the gas-phase dissociative electron attachment e⁻ + ZrCpBr3 → ZrBr3⁻ + Cp / PBE0-D3(BJ)//ωB97X-D3(BJ) (remark: not checked against measurements; a ground state's spin is unsure) / reaction threshold energy from thermochemistry at 0 K 2.69 eV
a-InGaZnO4 with interstitial O, at a site where it rests at charge 0 as a peroxide ion, with O bonded to Ga at 1.86 Å, Ga at 2.25 Å, and O bonded to Zn at 1.92 Å / DD-PBE0 (remark: a learned potential made the glass; not checked against measurements, and a related check on crystals missed; a single hole may be bound too weakly; one site in one model; includes a lasting rearrangement of the glass) / (-1/0) CTL below the CBM 1.62 eV / (-2/-1) CTL below the CBM 1.74 eV / (-1/0) CTL above the VBM 1.82 eV / (-2/-1) CTL above the VBM 1.69 eV
gaseous V(OH)3, name: trihydroxovanadium / CCSD(T)//ωB97X-D3(BJ) (remark: not checked against measurements) / vertical electron affinity EA_v 0.26 eV / adiabatic electron affinity 0.87 eV / negative-ion vertical detachment energy 1.53 eV
zinc-blende Ge0.5Si0.5, Si-site Mg, modeled as ordered, charge state q = -2 / PBEsol / Mg–Ge distance to the 4 nearest Ge neighbors 2.49 angstrom / Mg–Ge stretching force constant for the 4 nearest Ge neighbors 6.3 eV/Å²
pair of neutral C and Al atoms in vacuum, lowest state found, E(AB) − E(A) − E(B) / scalar-relativistic ωB97M-V (remark: not checked against measurements) / interatomic potential energy U(r) at r = 0.07 Å 10152.0 eV / interatomic potential energy U(r) at r = 0.1 Å 6035.9 eV / interatomic potential energy U(r) at r = 0.125 Å 4239.5 eV / interatomic potential energy U(r) at r = 0.15 Å 3129.1 eV / interatomic potential energy U(r) at r = 0.2 Å 1899.7 eV / interatomic potential energy U(r) at r = 0.25 Å 1259.3 eV
adsorbed H2O on a bare β-Mo2N (001) surface, non-dissociative adsorption, θ = 0.69 nm⁻² / rev-vdW-DF2 (remark: the same calculation in r2SCAN+rVV10 missed its lab check; the surface is metastable, as it has a lower form) / E_ads (negative for stable adsorption) -0.78 eV
CF3COOH adsorbate on a hydroxylated monoclinic ZrO2(-111) surface with a bridging OH coverage of 4.5 per nm², non-dissociative adsorption, θ = 0.75 nm⁻² / ωB97M-V//r2SCAN+rVV10 (remark: not checked against measurements; at best metastable, as a reacted form is lower in r2SCAN+rVV10; a bond of the surface opens) / E_ads (negative for stable adsorption) -1.61 eV
amorphous HfF4, reaction Hf* + F* + HCOOH(g) → Hf(HCOO)* + HF(g) at a top Hf atom (originally bonded to 6 F), 1.39 nm² cell / rev-vdW-DF2//r2SCAN+rVV10 (remark: not checked against measurements; one site of one small amorphous model) / reaction energy of the ligand's uptake -0.23 eV